DFT results

DFT-r2SCAN predicts that Cu on the Ca site (CuCa) in Ca2Ga2O5 (space group Ima2, No. 46) (sublattice concentration 1/8) has a calculated largest gap near E_F of 1.517 eV and a calculated gap between the highest occupied and lowest unoccupied levels of 1.517 eV.
AM05 gives a neutral vacancy on the Al sublattice (VAl) (site 4 of 4) in FeAl5 (space group P2_1/m, No. 11) (36-atom supercell, Fe-rich conditions) (remark: doubtful: it includes the strain energy of another functional's geometry) a ΔE_f of 1.76 eV.
DFT-PBEsol predicts that a neutral vacancy on the Sc sublattice (VSc) in Sc6IrO12 (space group R-3, No. 148) (38-atom host supercell) (remark: doubtful: the cell isn't fully relaxed) has a calculated gap between the highest occupied and lowest unoccupied levels of 0.000 eV.
TASK gives a neutral vacancy on the Na sublattice (VNa) in alpha-NaAlH4 (60-atom host supercell) a calculated largest gap near E_F of 6.725 eV and a calculated gap between the highest occupied and lowest unoccupied levels of 0.000 eV.
DFT-r2SCAN predicts that Zn on the Ga site (ZnGa) (next to 1 N) in Ga2Al6N7P (space group P3m1, No. 156) (Zn doping level: 12.5%) has a lattice constant a of 3.180 Å, a c of 21.00 Å, a mean distance between the dopant and the closest atom of 1.928 Å and a ΔV/V (per-atom volumes) of -0.531 %.
PET-OMAD-S (machine-learned potential) gives a neutral vacancy on the Te sublattice (VTe) (site 5 of 5) in Cd2Zn4SeTe5 (space group P1, No. 1) (supercell size: 24 atoms, reference: pure elements) a ΔE_f of 2.51 eV.
PET-OMat-S (machine-learned potential) predicts that ordered Sr1.75Ca0.25Ni (space group P1, No. 1) has a VRH shear modulus G of 10.41 GPa, a VRH-averaged elastic modulus E of 25.35 GPa, a frequency of the highest optical mode at Γ in the computed cell of 216.8 cm⁻¹, a ΔE_mix vs. C2/m Ca2Ni and C2/m Sr2Ni of 3.879 meV/atom, a ν_VRH of 0.218 and a longitudinal wave speed c_L in a polycrystal of 2.858 km/s.
DFT-PBEsol gives TaRhNiZn (space group I-4m2, No. 119) (remark: without LO-TO splitting) a highest phonon wavenumber at q = 0 (without LO–TO splitting) of 224 cm⁻¹.
DFT-r2SCAN predicts that In substituting for Mg (site 1 of 2) in beta-MgMoO4 (space group C2/m) (1 in 4) has a net spin magnetic moment per cell of 1 μB and a largest atomic spin magnetic moment of 0.227 μB.
HISS+SOC predicts that the (11-20) face of Hf2S (space group P-3m1, No. 164) (10.3 Å thin film) (remark: doubtful: it includes the strain energy of another functional's geometry) has a specific surface energy of 1.99 J/m^2.
r²SCAN+SOC gives the (110) face of Ir3ZnGa2 (space group P4/mmm, No. 123) (4.3 Å thin film) a workfunction of 4.96 eV.
r²SCAN+rVV10 gives a neutral Pt-on-Sn antisite (site 1 of 2) in Sn4PtSe10 (space group P-3m1) (45-atom cell) a mean radial displacement of the defect's first coordination shell (positive outward) of -0.187 Å and a largest atomic shift in the host crystal of 0.195 Å.
PET-OMAD-S (machine-learned potential) predicts that a neutral vacancy on the In sublattice (VIn) in Au2Zn2In (space group P4/mbm, No. 127) (supercell size: 30 atoms, reference: pure elements) has a ΔE_f of 0.49 eV.
DFT-r2SCAN predicts that a neutral vacancy on the Sb sublattice (VSb) in GaBPSb (space group P3m1, No. 156) (supercell size: 36 atoms, reference: pure elements) has a ΔE_f of 4.05 eV.
r²SCAN+D3(BJ)-ATM predicts that In3S4 (space group I4_1/amd, No. 141) has a density of states N(E) averaged over approximately E_F ± 0.4 eV of 0.323 states/eV per atom.
DFT-HSE06 predicts that La2Ni3PtSi3Ge (space group P-4m2, No. 115) has a density of states N(E) averaged over approximately E_F ± 0.4 eV of 0.423 states/eV per atom and a ΔE_mix vs. P-4m2 La2Ni3PtGe4 and P-4m2 La2Ni3PtSi4 of 3.533 meV/atom.
DFT-HSE06 gives I substituting for Te in La3Te4 (space group I-43d) (1 in 16) a density of states N(E) averaged over approximately E_F ± 0.4 eV of 0.573 states/eV per atom.
HSE12 gives the (010) face of Y2ScAlO6 (space group P2_1/c, No. 14) (8.3 Å thin film) an E_vac − E_CBM of 2.00 eV.
DFT-r2SCAN gives SrPdTe (space group P-6m2) an E_f of -1.30 eV per atom.
BEEF-vdW predicts that LaYAgCu (space group P4mm, No. 99) (remark: doubtful: it includes the strain energy of another functional's geometry) has an E_f of -0.25 eV per atom.
DFT (LDA) predicts that PdAuIn (space group R-3m) has a density of states N(E) averaged over approximately E_F ± 0.2 eV of 0.425 states/eV per atom.
PET-OMat-S (machine-learned potential) gives LaCoGeN (space group P4/nmm, No. 129) a V/N of 16.1 Å3/atom.
SevenNet-l3i5 (machine-learned potential) predicts that N substituting for O (3-fold site) in Sr2ScZrO6 (space group C2/m) (1 in 18) has a substitutional energy of 4.82 eV.
DFT-PBEsol predicts that ordered Mg0.4Cd0.6S (space group R-3m, No. 166) has a calculated energy band gap of 0.97 eV.
DFT-PBEsol gives C40 TaGe2 a density of states N(E) averaged over approximately E_F ± 0.4 eV of 0.321 states/eV per atom.
DFT-HSE06 gives the (111) face of Hf2Rh6C (space group Fm-3m, No. 225) (18.3 Å thin film) (remark: doubtful: it includes the strain energy of another functional's geometry) a specific surface energy of 2.51 J/m^2.
DD-RSH-CAM gives Lu on the Sr site (LuSr) in SrH4N2 (space group Fddd, No. 70) (sublattice concentration 1/4) (remark: doubtful) a net spin magnetic moment per cell of 0.250 μB and a largest atomic spin magnetic moment of 0.006 μB.
HSEsol gives Ni2As (space group Fm-3m) a calculated energy band gap of 0.00 eV.
optPBE-vdW predicts that a neutral Cs vacancy in CsCuCdSe2 (space group C2/m) (30-atom cell, from the pure elements) (remark: doubtful: it includes the strain energy of another functional's geometry) has a ΔE_f of 3.34 eV.
rMS-RPBEl predicts that the (100) face of W2IrRh (space group I4/mmm, No. 139) (9.7 Å thin film) has a workfunction of 4.51 eV.
MACE-MPA-0 (machine-learned potential) gives an ultrathin sheet of Zr2TaSe5Te (space group Cm, No. 8) (number of layers: 1) (remark: doubtful: it includes the strain energy of another functional's geometry) an E_f of -1.06 eV per atom.
DFT-PBEsol predicts that Hf2Ge (space group I4/mcm) has a density of states N(E) averaged over approximately E_F ± 0.4 eV of 0.436 states/eV per atom.